[r²SCAN molecular dynamics] m-HfO2(-111), bare before treatment, with S on O sites at 0.8 nm⁻², recoil ejection of S from the surface, single trajectory, topmost S bonded to 3 Hf atoms of the slab and given 8.819 eV of kinetic energy along the outward normal, 1.31 nm² supercell, T = 0 K: local moment μ_S (within atomic spheres, t = 7.54 fs) = 0.00 Bohr magnetons, local moment μ_S (within atomic spheres, t = 15.91 fs) = 0.00 Bohr magnetons, local moment μ_S (within atomic spheres, t = 24.18 fs) = 0.00 Bohr magnetons, local moment μ_S (within atomic spheres, t = 36.7 fs) = 0.33 Bohr magnetons, local moment μ_S (within atomic spheres, t = 52.91 fs) = 0.78 Bohr magnetons, local moment μ_S (within atomic spheres, t = 70.91 fs) = 0.86 Bohr magnetons